TASK gives C on Si's site near the interface of SiO2 on 4H-SiC(1-100) (0.3 Å into the amorphous SiO2 from interface 1, at a site bonded to 1 C + 3 O) (remark: one site in one model; shallow levels aren't counted; includes a wider rearrangement of the stack; involves a charge that breaks a bond of the interface's own) a favoured charge state with the Fermi energy at the 4H-SiC VBM of 0.00 e and a stable charge q for a Fermi energy at the 4H-SiC conduction-band edge of -2 e.